DFT results

crystal; space group; theory; result
La2Pd2GeAs; P-6m2; DFT-r2SCAN; "unscreened plasma energy of free electrons 3.06 eV; least unscreened plasma energy over polarisations 1.28 eV; lowest plasmon 13.31 eV; sunlight absorbed by an opaque piece 52 %; daylight through a 10 nm film 43 %; width of hyperbolic range 0.12 eV"
ordered Rb₀.₅K₀.₅ReO₄; C2/m; r2SCAN shifted to the HSE06 gap; "refractive index at 589 nm (at 33° from c) 1.80; refractive index at 589 nm (along b) 1.81; refractive index at 589 nm (at 11° from a) 1.83"
TiVMo₁₄; Cmmm; DFT-r2SCAN; "interband ε2 (3 eV) 24; interband ε2 (5 eV) 18"
Pt₂InSe₃; P3̄m1; DFT-r2SCAN; states at the Fermi level 0.23 per eV per atom